Within transition-state theory on optB88-vdW//r²SCAN+rVV10 (no better than guessing on published processes), the initial uptake of HfCl4 after the inhibitor butanoic acid (100 Pa; a layer with a one-molecule gap in each cell wherever it stays) on bare W(110) versus amorphous Si3N4 with 4.3 NH2 and 4.3 NH per nm² (precursor at 10 Pa) (remark: r2SCAN+rVV10 missed its lab check on sticking probabilities; first steps on ideal surfaces, not a film's selectivity; one patch of a glass that a learned potential made; the slab has a lower form; this approach missed its lab check on selectivity; uptake on W(110) is rough) is found to have a log10 of the uptake rate on W(110) over that on Si3N4 (350 °C) of 5.4.